Computed values

Task: estimate the r2SCAN+rVV10 result for AuSn₄(010) on top of GaP(110).
Answer: shortest distance across 2.50 Å and interface dipole -0.66 eV

Task: estimate the r2SCAN+rVV10 result for the Ni(001)/rhombohedral perovskite-type LaAlO₃(11−20) interface (remark: this method failed a lab check: a work of adhesion's change between two substrates).
Answer: work of separation 1.61 J/m², work of adhesion (at most twice the metal's surface energy) 1.61 J/m² and contact angle 117 degrees